Computed values

With r2SCAN, we obtain for wurtzite GaN with Mg on 16.7% of the cation sites and Hf on 16.7% of the cation sites (stress-free, one quasi-random Ga32Mg8Hf8N48 cell, single domain) (remark: the same calculation in r2SCAN+rVV10 missed its lab check) a piezoelectric coefficient d33 of 9.2 pm/V, a piezoelectric coefficient d31 of -3.6 pm/V, a piezoelectric coefficient d15 of -3.1 pm/V and a substrate-clamped piezoelectric response d33,f along c of 6.10 pm/V. With r2SCAN+rVV10, we obtain for Pca2_1 HfO2:(Y,Gd) with 6.25% Y and 6.25% Gd on the cation sublattice and 3.12% charge-compensating V_O on the O sublattice (zero stress, single Hf28Y2Gd2O62 SQS, single domain, axis 1 ∥ long axis, axis 3 ∥ P (fluorite reference)) (remark: not checked against measurements) a piezoelectric coefficient d33 of -1.4 pm/V, a piezoelectric coefficient d31 of 1.0 pm/V, a piezoelectric coefficient d32 of -2.9 pm/V, a piezoelectric coefficient d15 of 2.6 pm/V, a piezoelectric coefficient d24 of 8.0 pm/V and a substrate-clamped piezoelectric response d33,f along c of -2.06 pm/V. With HSE06, we obtain for GaN (wurtzite), Sr content 12.5% and Sn content 12.5% of cation sites (fully relaxed, single Ga36Sr6Sn6N48 SQS, single domain) (remark: the same calculation in r2SCAN+rVV10 missed its lab check) a piezoelectric coefficient d33 of 4.2 pm/V, a piezoelectric coefficient d31 of -2.0 pm/V, a piezoelectric coefficient d15 of -4.1 pm/V and a substrate-clamped piezoelectric response d33,f along c of 2.77 pm/V. Calculations on Gd-doped wurtzite Ga0.75Sc0.25N with Gd on 2.08% of cation sites (fully relaxed, single Ga35Sc12GdN48 SQS, single domain) with PBEsol (remark: the same calculation in r2SCAN+rVV10 missed its lab check) yield a piezoelectric coefficient d33 of 10.1 pm/V, a piezoelectric coefficient d31 of -4.1 pm/V, a piezoelectric coefficient d15 of -3.8 pm/V and a substrate-clamped piezoelectric response d33,f along c of 6.30 pm/V. Calculations on GaN (wurtzite), Be content 16.7% and Zr content 16.7% of cation sites (fully relaxed, single Ga32Be8Zr8N48 SQS, single domain) with HSE06 (remark: the same calculation in r2SCAN+rVV10 missed its lab check) yield a piezoelectric coefficient d33 of 10.3 pm/V, a piezoelectric coefficient d31 of -3.9 pm/V, a piezoelectric coefficient d15 of -1.7 pm/V and a substrate-clamped piezoelectric response d33,f along c of 7.04 pm/V. Calculations on polar o-HfO2 with 12.5% of the cations replaced by Er and 3.12% of the O sites left vacant as compensation (zero stress, single Hf28Er4O62 SQS, single domain, axis 1 ∥ long axis, axis 3 ∥ P (fluorite reference)) with r2SCAN (remark: not checked against measurements) yield a piezoelectric coefficient d33 of -0.7 pm/V, a piezoelectric coefficient d31 of -0.1 pm/V, a piezoelectric coefficient d32 of -2.5 pm/V, a piezoelectric coefficient d15 of 1.7 pm/V, a piezoelectric coefficient d24 of 8.0 pm/V and a substrate-clamped piezoelectric response d33,f along c of -1.56 pm/V. With r2SCAN, we obtain for Pca21-phase ZrO2 with calcium on 3.12% of its cation sites, 1.56% of its O sites vacant to compensate and a further 3.12% vacant without compensation (zero stress, single Zr31CaO61 SQS, single domain, axis 1 ∥ long axis, axis 3 ∥ P (fluorite reference)) (remark: not checked against measurements) a piezoelectric coefficient d33 of -2.9 pm/V, a piezoelectric coefficient d31 of -1.7 pm/V, a piezoelectric coefficient d32 of -3.0 pm/V, a piezoelectric coefficient d15 of -2.4 pm/V, a piezoelectric coefficient d24 of 8.9 pm/V and a substrate-clamped piezoelectric response d33,f along c of -4.39 pm/V. Calculations on Pca2₁ HfO2 with 6.25% Ta on cation sites and 3.12% N on anion sites (zero stress, single Hf30Ta2O62N2 SQS, single domain, axis 1 ∥ long axis, axis 3 ∥ P (fluorite reference)) with LDA (remark: not checked against measurements) yield a piezoelectric coefficient d33 of -2.1 pm/V, a piezoelectric coefficient d31 of -1.9 pm/V, a piezoelectric coefficient d32 of -1.9 pm/V, a piezoelectric coefficient d15 of -2.2 pm/V, a piezoelectric coefficient d24 of 7.9 pm/V and a substrate-clamped piezoelectric response d33,f along c of -3.36 pm/V. With LDA, we obtain for Yb-doped wurtzite AlN with Yb on 25% of cation sites (fully relaxed, single Al36Yb12N48 SQS, single domain) (remark: the same calculation in r2SCAN+rVV10 missed its lab check) a piezoelectric coefficient d33 of 15.3 pm/V, a piezoelectric coefficient d31 of -6.2 pm/V, a piezoelectric coefficient d15 of -4.0 pm/V and a substrate-clamped piezoelectric response d33,f along c of 8.81 pm/V. Calculations on GaN (wurtzite), Be content 8.33% and Ge content 8.33% of cation sites (fully relaxed, single Ga40Be4Ge4N48 SQS, single domain) with r2SCAN (remark: the same calculation in r2SCAN+rVV10 missed its lab check) yield a piezoelectric coefficient d33 of 2.0 pm/V, a piezoelectric coefficient d31 of -1.1 pm/V, a piezoelectric coefficient d15 of -2.3 pm/V and a substrate-clamped piezoelectric response d33,f along c of 1.52 pm/V. Calculations on Yb-doped wurtzite AlN with Yb on 33.3% of cation sites (fully relaxed, single Al32Yb16N48 SQS, single domain) with r2SCAN (remark: the same calculation in r2SCAN+rVV10 missed its lab check) yield a piezoelectric coefficient d33 of 16.9 pm/V, a piezoelectric coefficient d31 of -6.9 pm/V, a piezoelectric coefficient d15 of -3.7 pm/V and a substrate-clamped piezoelectric response d33,f along c of 9.30 pm/V. Calculations on wurtzite Al0.67Sc0.33N with Zn on 8.33% of the cation sites and O on 8.33% of the anion sites (stress-free, one quasi-random Al28Sc16Zn4N44O4 cell, single domain) with PBEsol (remark: the same calculation in r2SCAN+rVV10 missed its lab check) yield a piezoelectric coefficient d33 of 39.5 pm/V, a piezoelectric coefficient d31 of -13.3 pm/V, a piezoelectric coefficient d15 of -2.3 pm/V and a substrate-clamped piezoelectric response d33,f along c of 19.06 pm/V. Calculations on polar orthorhombic (Pca21) Hf0.5Zr0.5O2 with Sc on 6.25% of the cation sites and F on 3.12% of the anion sites (stress-free, one quasi-random Hf15Zr15Sc2O62F2 cell, single domain, axis 1 the long one and 3 along the polarization as counted from fluorite) with HSE06 (remark: not checked against measurements) yield a piezoelectric coefficient d33 of -1.4 pm/V, a piezoelectric coefficient d31 of -4.1 pm/V, a piezoelectric coefficient d32 of -2.0 pm/V, a piezoelectric coefficient d15 of -4.0 pm/V, a piezoelectric coefficient d24 of 5.6 pm/V and a substrate-clamped piezoelectric response d33,f along c of -3.11 pm/V. With HSE06, we obtain for wurtzite GaN in which Mg replaces 12.5% of the cations and 4.17% of the N sites are left vacant for charge compensation (fully relaxed, single Ga42Mg6N46 SQS, single domain) (remark: the same calculation in r2SCAN+rVV10 missed its lab check) a piezoelectric coefficient d33 of 4.3 pm/V, a piezoelectric coefficient d31 of -2.0 pm/V, a piezoelectric coefficient d15 of -3.9 pm/V and a substrate-clamped piezoelectric response d33,f along c of 3.11 pm/V. Calculations on polar o-ZrO2 with 12.5% of the cations replaced by Sb and 3.12% of the O sites left vacant as compensation (zero stress, single Zr28Sb4O62 SQS, single domain, axis 1 ∥ long axis, axis 3 ∥ P (fluorite reference)) with LDA (remark: not checked against measurements; uncertain, as one strain is very soft; functionals disagree widely) yield a piezoelectric coefficient d33 of -3.7 pm/V. With LDA, we obtain for Pca2_1 Hf0.5Zr0.5O2:(Al,Ce) with 6.25% Al and 3.12% Ce on the cation sublattice and 1.56% charge-compensating V_O on the O sublattice (zero stress, single Zr15Hf14Al2CeO63 SQS, single domain, axis 1 ∥ long axis, axis 3 ∥ P (fluorite reference)) (remark: not checked against measurements) a piezoelectric coefficient d33 of -5.2 pm/V, a piezoelectric coefficient d31 of 0.8 pm/V, a piezoelectric coefficient d32 of -3.8 pm/V, a piezoelectric coefficient d15 of 0.3 pm/V, a piezoelectric coefficient d24 of 13.8 pm/V and a substrate-clamped piezoelectric response d33,f along c of -6.16 pm/V. Calculations on AlN (wurtzite), Mg content 25% and Ta content 12.5% of cation sites (fully relaxed, single Al30Mg12Ta6N48 SQS, single domain) with r2SCAN+rVV10 (remark: this method missed its lab check) yield a piezoelectric coefficient d33 of 13.4 pm/V, a piezoelectric coefficient d31 of -4.7 pm/V, a piezoelectric coefficient d15 of -2.9 pm/V and a substrate-clamped piezoelectric response d33,f along c of 8.82 pm/V. Calculations on ZnO (wurtzite), Ga content 8.33% of cation sites, compensating cation vacancies 4.17% of cation sites (fully relaxed, single Zn42Ga4O48 SQS, single domain) with PBEsol (remark: the same calculation in r2SCAN+rVV10 missed its lab check; the gap is narrow, which makes responses unsure) yield a piezoelectric coefficient d33 of 12.5 pm/V, a piezoelectric coefficient d31 of -6.2 pm/V, a piezoelectric coefficient d15 of -13.2 pm/V and a substrate-clamped piezoelectric response d33,f along c of 6.48 pm/V. With HSE06, we obtain for polar o-ZrO2 with 6.25% of the cations replaced by Sr and 3.12% of the O sites left vacant as compensation (zero stress, single Zr30Sr2O62 SQS, single domain, axis 1 ∥ long axis, axis 3 ∥ P (fluorite reference)) (remark: not checked against measurements) a piezoelectric coefficient d33 of -1.6 pm/V, a piezoelectric coefficient d31 of -2.5 pm/V, a piezoelectric coefficient d32 of -4.5 pm/V, a piezoelectric coefficient d15 of -8.4 pm/V, a piezoelectric coefficient d24 of 5.5 pm/V and a substrate-clamped piezoelectric response d33,f along c of -3.69 pm/V. Calculations on the polar Pca2₁ phase of Hf0.5Zr0.5O2 with 6.25 cat.% Lu and 6.25 cat.% Ta (zero stress, single Hf14Zr14Lu2Ta2O64 SQS, single domain, axis 1 ∥ long axis, axis 3 ∥ P (fluorite reference)) with LDA (remark: not checked against measurements) yield a piezoelectric coefficient d33 of -2.9 pm/V, a piezoelectric coefficient d31 of -1.3 pm/V, a piezoelectric coefficient d32 of -2.1 pm/V, a piezoelectric coefficient d15 of -1.8 pm/V, a piezoelectric coefficient d24 of 8.4 pm/V and a substrate-clamped piezoelectric response d33,f along c of -4.15 pm/V. With r2SCAN+rVV10, we obtain for HfO2 in the polar orthorhombic Pca2_1 structure with Ta replacing 12.5% of the cations and 3.12% of the cation sites left empty for charge compensation (zero stress, single Hf27Ta4O64 SQS, single domain, axis 1 ∥ long axis, axis 3 ∥ P (fluorite reference)) (remark: not checked against measurements) a piezoelectric coefficient d33 of -2.4 pm/V, a piezoelectric coefficient d31 of -3.5 pm/V, a piezoelectric coefficient d32 of -3.0 pm/V, a piezoelectric coefficient d15 of -2.2 pm/V, a piezoelectric coefficient d24 of 5.3 pm/V and a substrate-clamped piezoelectric response d33,f along c of -4.28 pm/V. Calculations on polar o-ZrO2 with 6.25% of the cations replaced by Zn and 3.12% of the O sites left vacant as compensation (zero stress, single Zr30Zn2O62 SQS, single domain, axis 1 ∥ long axis, axis 3 ∥ P (fluorite reference)) with r2SCAN (remark: not checked against measurements) yield a piezoelectric coefficient d33 of -0.7 pm/V, a piezoelectric coefficient d31 of -2.8 pm/V, a piezoelectric coefficient d32 of -3.2 pm/V, a piezoelectric coefficient d15 of -1.2 pm/V, a piezoelectric coefficient d24 of 12.3 pm/V and a substrate-clamped piezoelectric response d33,f along c of -2.47 pm/V. With HSE06, we obtain for Pca2_1 ZrO2:(Al,Y) with 3.12% Al and 3.12% Y on the cation sublattice and 1.56% charge-compensating V_O on the O sublattice (zero stress, single Zr30AlYO63 SQS, single domain, axis 1 ∥ long axis, axis 3 ∥ P (fluorite reference)) (remark: not checked against measurements) a piezoelectric coefficient d33 of -1.7 pm/V, a piezoelectric coefficient d31 of -5.4 pm/V, a piezoelectric coefficient d32 of -2.1 pm/V, a piezoelectric coefficient d15 of -4.6 pm/V, a piezoelectric coefficient d24 of 9.0 pm/V and a substrate-clamped piezoelectric response d33,f along c of -3.63 pm/V. Calculations on Y-doped wurtzite AlN (16.7% of cations replaced), dopants in full columns along [0001] (monodomain state, Al40Y8N48 cell at its equilibrium lattice parameters) with PBEsol (remark: the same calculation in r2SCAN+rVV10 missed its lab check) yield a piezoelectric coefficient d33 of 9.1 pm/V, a piezoelectric coefficient d31 of -3.9 pm/V, a piezoelectric coefficient d15 of -4.4 pm/V and a substrate-clamped piezoelectric response d33,f along c of 6.20 pm/V.